1. orthorhombic NaCaVF$_{5}$ in Pmc2$_{1}$: r²SCAN+U density 3.63 g/cm³, energy above competing phases 39 meV/atom
2. ZrOsP in Pnma: r2SCAN density 11.25 g/cm³, energy above competing phases 11 meV/atom, cohesive energy 6.76 eV/atom, states at Fermi level 0.53 per eV per atom
3. rhombohedral F₂I₂Ti in R3: r²SCAN+rVV10 density 4.17 g/cm³, energy above competing phases -23 meV/atom, cohesive energy 4.19 eV/atom
4. rhombohedral Be$_{11}$CP$_{6}$ in R3: r²SCAN+rVV10 density 2.31 g/cm³, energy above competing phases 55 meV/atom, cohesive energy 4.25 eV/atom